Computed values

Crystal & Symmetry & System & Method & Result & measured \\
\hline
nickel monosulfide & No. 194 & - & r2SCAN & density 5.37 g/cm³; energy above competing phases 19 meV/atom; cohesive energy 4.27 eV/atom & NiS (millerite, R3m): density 5.3 g/cm³; NiS (phase not stated): cohesive energy 797 kJ/mol (heats of formation) \\
boric oxide & No. 43 & - & r2SCAN & theoretical least direct gap 7.18 eV & - \\
GeO7W2 & No. 4 & - & r2SCAN+U+rVV10 & theoretical least direct gap 0.76 eV & - \\
CoFe4GaPt2 (111) & No. 123 & - & r2SCAN & surface energy 2.08 J/m2 & - \\
B14C & P1 & - & SCAN & net magnetic moment 0.00 μB/atom & - \\
ordered Na0.5Li0.5MnAs & No. 129 & - & r2SCAN & volume 19.0 Å³/atom & - \\
copper disulphide (210) & No. 205 & - & r2SCAN+rVV10 & surface energy 0.64 J/m2 & - \\
PtTe & R-3m & - & r2SCAN & density 11.34 g/cm³; energy above competing phases -12 meV/atom; cohesive energy 4.36 eV/atom; states at Fermi level 0.45 per eV per atom & - \\
OSeW & No. 62 & - & r2SCAN+rVV10 & net magnetic moment 0.00 μB/atom & - \\
CoSiZn2 & No. 216 & - & r2SCAN & theoretical band gap 0.00 eV & - \\
CGeMn2Re & No. 63 & - & r2SCAN & volume 12.9 Å³/atom & - \\
BeRbSb & No. 62 & - & r2SCAN+rVV10 & net magnetic moment 0.00 μB/atom & - \\
ramsdellite MnO2 & Pnma & - & HSE06 & theoretical least direct gap 3.07 eV & MnO2 (pyrolusite, P42/mnm): band gap 0.25 eV \\
LaMo4Sb12 & No. 204 & - & r2SCAN & bulk modulus 77 GPa & - \\
Al2TeS5 & P1 & - & r2SCAN+rVV10 & formation energy -0.72 eV/atom & - \\
BiNaO2 & No. 15 & gap: G0W0 & the Bethe-Salpeter equation (on r2SCAN's bands) & binding energy of the lowest singlet exciton by the Bethe-Salpeter equation 0.190 eV; separation of the lowest singlet from the first that isn't dark 155 meV & - \\